Computed values

PBE+U run on TiZrLaKO₆ [P2/m] finished: mean electron mass = 0.76 m_e
GGA-PBEsol run on In₂K₂IClBr₂ [P4mm] (remark: doubtful) finished: mean electron mass = 0.34 m_e